formula & case & functional & remark & result \\
\hline
α-quartz SiO2(10-10) with 7.6 vicinal silanols per nm² & recoil ejection of O from the surface, PKA: O with 2 O–Si bonds to the surface, depth from topmost atom: 1.12 Å, direction: outward normal, cell: 1.31 nm², temperature: 0 K & r2SCAN molecular dynamics & not checked against measurements; from the kinematics of one elastic head-on hit from behind, so not a sputtering threshold & minimum He ion energy to give the threshold recoil 18.6 eV; minimum Ne ion energy to give the threshold recoil 12.1 eV; minimum Ar ion energy to give the threshold recoil 14.6 eV; minimum Kr ion energy to give the threshold recoil 22.1 eV; minimum Xe ion energy to give the threshold recoil 30.7 eV; minimum electron energy to give the threshold recoil 80.4 keV \\
ferroelectric orthorhombic HfO2 & Y_Hf center, charge +1, spin 1, about C1 symmetry, nucleus: Y with 7 O at 2.14 to 2.41 Å, part of the defect, 4.63 Å from the atom with the most spin & HSE06 & a lower, rearranged state exists; the defect's images may have set the spin's place; the electron may be partly the host's own & net spin on the atom (in its Voronoi cell) 0.003 electrons; net p spin on the atom (in its PAW sphere) 0.007 electrons; net f spin on the atom (in its PAW sphere) 0.002 electrons \\
hexagonal La2O3 & C_O center, spin magnetic moments of 1 and 2 μB in charge states +1 and 0, respectively, metastable in charge state +1 & r2SCAN & one charge is never the lowest (negative U); a lower electronic state was found; the host also self-traps holes; such barriers missed their lab check, and real ones can be far lower & classical capture barrier from the configuration-coordinate curves (hole capture at charge 0) 0.12 eV; Marcus capture barrier (hole capture at charge 0) 0.10 eV \\
a-In-Zn-O (cation ratio In:Zn = 1:5) & In atom (bonded to 5 O; 2.90 Å from the defect) at an O vacancy (charge +2; the missing O was bonded to 2 In and 2 Zn; nearest metals Zn at 2.0 Å, In at 2.4 Å, Zn at 2.6 Å, In at 2.9 Å and Zn at 3.3 Å) & r2SCAN & not checked against measurements; a learned potential made the glass; without the cell's charged background, about 0.2 eV higher per unit of positive charge; with the core hole its sign may differ & initial-state In 1s binding-energy shift (relative to its element's mean in the defect-free film) 0.51 eV; initial-state In 1s binding-energy shift (relative to the same atom without the defect) 0.20 eV \\